When MgFe2O4 (cubic, Fd-3m) is measured, the density is 4.52 g/cm³.
Q: What does DFT (r2SCAN) give for MgFe$_{2}$O$_{4}$ (space group R-3m, rhombohedral)?
A: The D$_{calc}$ is 4.23 g cm⁻³, the formation energy ΔE$_{cp}$ relative to the most competing phases is 97 meV atom⁻¹ and the cohesive energy (E$_{coh}$) is 5.18 eV/atom.